transition-state theory on ωB97M-V//r2SCAN+rVV10 predicts that the reaction O-H* + HfCp2Me2 → O-Hf(C5H5)2Me* + CH4 (HfCp2Me2 = bis(cyclopentadienyl)dimethylhafnium) at a full inhibitor layer of acetic acid (bound by AcOH + OH* → C2H3O2* + H2O; 6.7 per nm²), less one molecule per cell, on non-crystalline HfO2 with 6.7 surface OH groups per square nanometer (1.19 nm² cell, gas at 10 Pa) (remark: not checked against measurements; a surface atom is drawn up, over an unknown barrier; an unconfirmed saddle; one patch of a glass that a learned potential made; with estimated vibrations) has a log10 of the net rate per site in s⁻¹ at 150 °C, for this reaction in the absence of competing ones of -9.9, a log10 of the net rate per site in s⁻¹ at 250 °C, for this reaction in the absence of competing ones of -8.5 and a log10 of the net rate per site in s⁻¹ at 350 °C, for this reaction in the absence of competing ones of -7.5.
transition-state theory on ωB97M-V//r2SCAN+rVV10 predicts that the reaction O-H* + Mo(C6H6)2 → O-Mo(C6H6)(C6H6·H)* on non-crystalline SiO2 with 4.1 surface OH groups per square nanometer (1.45 nm² cell, gas at 10 Pa) (remark: r2SCAN+rVV10 missed its lab check on sticking probabilities; a lower path may exist; a structure isn't fully relaxed; one patch of a glass that a learned potential made; the product can fall back, so it assumes a further step that takes 1 s; the slab has a lower form) has a log10 of the net rate per site in s⁻¹ at 150 °C, for this reaction in the absence of competing ones of -4.0, a log10 of the net rate per site in s⁻¹ at 250 °C, for this reaction in the absence of competing ones of -5.9, a log10 of the net rate per site in s⁻¹ at 350 °C, for this reaction in the absence of competing ones of -7.2 and a log10 of the net rate per site in s⁻¹ at 450 °C, for this reaction in the absence of competing ones of -8.1.